First-principles data

Within PET-OMAD-S (machine-learned potential), BaAgAl3 (I4mm, no. 107) is found to have an incompressibility of 55 GPa.
NbGe2 (Fddd, no. 70) was studied in DFT-PBEsol, where its incompressibility equals 153 GPa.